Calculated properties

SnSCNF (Pnma), neutral Va_Sn defect, supercell size: 40 atoms
functional: rVV10
average outward breathing displacement of the defect's nearest neighbours: 0.154 Å
maximum atomic displacement in the host lattice: 0.571 Å

SrMg2Ir4Si4 (I-42m), neutral Ir vacancy, 33-atom cell
functional: GGA-PBEsol
average outward breathing displacement of the defect's nearest neighbours: 0.117 Å
maximum atomic displacement in the host lattice: 0.415 Å

Sc2AgGa (Fm-3m), neutral Ag_Sc defect, supercell size: 32 atoms
functional: r²SCAN
average outward breathing displacement of the defect's nearest neighbours: -0.012 Å
maximum atomic displacement in the host lattice: 0.065 Å

CuZnCr4S8 (I-4m2), neutral Va_Cr defect, supercell size: 28 atoms
functional: r²SCAN
average outward breathing displacement of the defect's nearest neighbours: 0.087 Å
maximum atomic displacement in the host lattice: 0.133 Å

Sc4Ir3Ag (P4/mmm), neutral Va_Ag defect, supercell size: 32 atoms
functional: r²SCAN
average outward breathing displacement of the defect's nearest neighbours: -0.015 Å
maximum atomic displacement in the host lattice: 0.039 Å

CaNiGa6 (P4/mmm), neutral Ga vacancy (9-fold site), 32-atom cell
functional: r²SCAN
average outward breathing displacement of the defect's nearest neighbours: -0.095 Å
maximum atomic displacement in the host lattice: 0.347 Å

BaGeAs2O8 (C2/m), neutral Va_As defect, supercell size: 36 atoms
functional: HSE
average outward breathing displacement of the defect's nearest neighbours: -0.387 Å
maximum atomic displacement in the host lattice: 1.777 Å

Cu2ZrSTe2 (P-1), neutral Zr_Cu defect (next to 1 Cu, 2 S, 2 Te and 2 Zr), supercell size: 24 atoms
functional: r²SCAN
average outward breathing displacement of the defect's nearest neighbours: 0.111 Å
maximum atomic displacement in the host lattice: 0.302 Å

MoNi3 (Pm-3n), neutral Va_Ni defect, supercell size: 32 atoms
functional: r²SCAN
average outward breathing displacement of the defect's nearest neighbours: -0.028 Å
maximum atomic displacement in the host lattice: 0.145 Å

ordered K0.8Na0.2At (R-3m), neutral Va_K defect (site 2 of 2), supercell size: 30 atoms
functional: r²SCAN
average outward breathing displacement of the defect's nearest neighbours: 0.041 Å
maximum atomic displacement in the host lattice: 0.115 Å

Mg3PdGa2Al3 (P31m), neutral Va_Al defect, supercell size: 27 atoms
functional: r²SCAN
average outward breathing displacement of the defect's nearest neighbours: -0.023 Å
maximum atomic displacement in the host lattice: 0.080 Å

CaLaAuCu (F-43m), neutral La_Au defect, supercell size: 32 atoms
functional: r²SCAN
average outward breathing displacement of the defect's nearest neighbours: 0.179 Å
maximum atomic displacement in the host lattice: 0.241 Å

Li2FeAlO4 (Pmn21), neutral Va_O defect (site 1 of 3), supercell size: 32 atoms
functional: GGA-PBEsol
average outward breathing displacement of the defect's nearest neighbours: 0.489 Å
maximum atomic displacement in the host lattice: 1.047 Å

Co2PtNi3 (C2/m), neutral Pt_Co defect (next to 6 Co and 6 Ni), supercell size: 36 atoms
functional: GGA-PBEsol
average outward breathing displacement of the defect's nearest neighbours: 0.061 Å
maximum atomic displacement in the host lattice: 0.065 Å

Cd7STe6 (R3m), neutral Va_Te defect (site 5 of 6), supercell size: 42 atoms
functional: r²SCAN
average outward breathing displacement of the defect's nearest neighbours: -0.109 Å
maximum atomic displacement in the host lattice: 1.321 Å

La5Cu4P4O4Cl2 (I4/mmm), neutral Cl_Cu defect, supercell size: 38 atoms
functional: r²SCAN
remark: doubtful: the cell, or its vacuum, may be too small for this result
average outward breathing displacement of the defect's nearest neighbours: 0.425 Å
maximum atomic displacement in the host lattice: 0.854 Å